Simulation summary

crystal, theory, remark, result
orthorhombic MoP2(010) grown on orthorhombic Zn2SnO4(011) [spinel (111)], r²SCAN+rVV10, this method failed a lab check: work of separation, work of separation W_sep 2.52 J/m²
P4/nmm SnO(001) on Fm-3m BaO(100), r²SCAN+rVV10 with HSE06 band edges, -, valence band offset Ev(SnO) − Ev(BaO) 0.223 eV; conduction band offset Ec(SnO) − Ec(BaO) -2.76 eV
Mo3Si/InGaP2(001) stack, DFT-r2SCAN, -, interface energy 0.785 J/m²
CoSr/amorphous HfO2 interface, DFT-r2SCAN, a learned potential made the glass; this method failed a lab check: effective work function on HfO₂, effective work function of the metal on the dielectric 3.23 eV